Computed values

When Ta₃Tm₂Si₄ (P2₁/c) is calculated with r²SCAN, the shear modulus of elasticity is 111 GPa and the elastic modulus is 271 GPa.
When a (010)-oriented Hg₂YTe surface (Cmcm) is calculated with r²SCAN+rVV10, the specific surface energy is 0.67 J/m².
We ran r²SCAN on Pd4Cu (I4/m) and found that its total magnetic moment per atom is 0.24 Bohr magnetons per atom.
When Cs2ZrO3 (Cmcm) is calculated with PBE0, the total magnetic moment per atom is 0.00 Bohr magnetons per atom.
We ran r²SCAN on Pd2CuSi4 (R-3m) and found that its relative spread of the superconducting gap over the Fermi surface (r2SCAN, with any SOC correction) is 55 %, its clean-limit λL (r2SCAN, SOC-corrected where applicable) is 43 nm, its r2SCAN superconducting coherence length in the clean limit, including any spin-orbit correction is 89 nm, its product λ⟨ω²⟩ of EPC constant and mean square phonon frequency in r2SCAN, with any SOC correction is 300 meV² and its r2SCAN logarithmically averaged phonon energy ħω_log, with the spin-orbit coupling correction if any is 11.7 meV.
When InZnSbTe (R3m) (temperature: 300, mass of: Sb, mass: 74.9) is calculated with Boltzmann equation in r²SCAN+rVV10, with Sb's mass set to 74.9, the Tr(κph)/3 at T = 300 K from the phonon Boltzmann equation at the r2SCAN level, with one atomic species assigned a different mass is 7.76 W/m·K, the lattice thermal conductivity along the most conductive direction at 300 K (BTE, r2SCAN, atomic mass of one element changed) is 7.79 W/m·K, the κ_lat along the lowest-conductivity axis (T = 300 K, BTE, r²SCAN, mass of one atomic species changed) is 7.74 W/m·K, the lattice thermal conductivity anisotropy κ_max/κ_min at 300 K with one element's mass changed (BTE, r2SCAN) is 1.01, the κ_lat (avg., isotopically pure, 300 K, r2SCAN-BTE, mass of one element modified) is 7.88 W/m·K and the average frequency-normalised phonon broadening at 300 K from Boltzmann transport in r2SCAN with a modified mass for one element is 1.62 %.
We ran r²SCAN on InTi₂N MAX phase (spin-orbit: if heavy) and found that its electrical resistivity of a square nanowire 8 nm wide at 300 K (r2SCAN, with any SOC correction) is 54.0 uOhm cm and its weight resistivity due to phonon scattering (T = 300 K) is 220.1 μΩ cm g/cm³.
We ran r²SCAN+rVV10 on Hf₂N₂S (Immm) and found that its V/N is 16.4 Å³ per atom.